Computed values

compound & space group & case & method & remark & result \\
\hline
Co & Fm-3m & atomic chlorine adsorbed on the (111) surface, step-bound Cl* with 2 Co of the edge row in its first shell, 1 Cl* per 7.3 Å of close-packed B step (triangular microfacet), unreconstructed vicinal (332), 11.3 Å terraces & GGA-PBEsol & not checked against measurements & energy relative to its best terrace site -0.24 eV \\
NiAl & Pm-3m & adsorbed atomic Cl on the (110) surface, unreconstructed, with the step along [1-11], on the vicinal (5 4 -1) surface with terraces 10.5 Å wide, one Cl per 9.9 Å of step, with Cl at the step, bonded to 1 Al of the step's edge and 1 Ni of the step's edge & r2SCAN+rVV10 on rescaled PBEsol geometries & not checked against measurements & energy relative to its best terrace site (the lower of its 2 distinct values) -0.68 eV; energy relative to its best terrace site (the higher of its 2 distinct values) -0.56 eV \\
Al & Fm-3m & atomic chlorine adsorbed on the (111) surface, step-bound Cl* with 1 Al of the edge row in its first shell, 1 Cl* per 8.5 Å of close-packed B step (triangular microfacet), unreconstructed vicinal (332), 13.1 Å terraces & r2SCAN+rVV10 on rescaled PBEsol geometries & not checked against measurements & energy relative to its best terrace site -0.39 eV \\
Ru & P63/mmc & atomic silicon adsorbed on the (0001) surface, A step (close-packed, square microfacet) on (01-19), unreconstructed, terraces averaging 10.5 Å between alternating A and B steps, 1 Si/8.1 Å of step at the step, Si–Ru coordination 2 (foot) + 2 (edge) + 1 (terrace) & r2SCAN+rVV10 on rescaled PBEsol geometries & not checked against measurements & energy relative to its best terrace site -1.17 eV \\
RuAl & Pm-3m & atomic fluorine adsorbed on the (110) surface, unreconstructed vicinal (5 4 -1) surface, step along [1-11], 10.9 Å terraces, one F per 10.3 Å of step, F at mid-terrace bonded to 2 terrace Al and 1 terrace Ru & r2SCAN+rVV10 on rescaled PBEsol geometries & not checked against measurements; run without spin, though a magnetic state may lie lower & energy relative to its best terrace site 0.02 eV \\
Cu & Fm-3m & adsorbed atomic Br on the (111) surface, unreconstructed, with the A step (close-packed, with a square microfacet), on the vicinal (557) surface with terraces 12.4 Å wide, one Br per 7.6 Å of step, with Br at the step, in an hcp hollow, bonded to 2 Cu of the step's edge and 1 Cu of the terrace & GGA-PBEsol & not checked against measurements & energy relative to its best terrace site -0.27 eV \\